First-principles data

According to DFT (PBEsol), the intermetallic La$_{2}$AgCu(110) surface (P4/mmm, no. 123) (10.5 Å thick film) has a specific surface energy of 0.9 J m⁻².

According to r2SCAN meta-GGA, the (100) facet of scandium zirconium silicide ScZrSi (P4/nmm, no. 129) (12.0 Å thick film) has a specific surface energy of 1.6 J m⁻².

At the r2SCAN+rVV10 level, the (100) facet of lanthanum nickel phosphide La$_{2}$Ni$_{4}$P$_{3}$ (I-4m2, no. 119) (3.9 Å thick film) shows a specific surface energy of 1.7 J m⁻².

According to HSE06 hybrid DFT, the (001) surface of Sc2Pd2Ga (Immm) (11.5 Å film) (remark: doubtful: it includes the strain energy of another functional's geometry) has a specific surface energy of 1.4 J m⁻².